Formula	Space group	Case	Method	Remark	Result
Hf1 N3 Nb1 Ti1	No. 107	external pressure of 3 GPa	hybrid DFT (HSE06)	-	near-Fermi-level density of states (DOS, window half-width ≈ 0.2 eV) 0.249 states/eV per atom
Ni3 O4	No. 65	-	DFT (r2SCAN)	not the ground state; doubtful	near-Fermi-level density of states (DOS, window half-width ≈ 0.4 eV) 0.823 states/eV per atom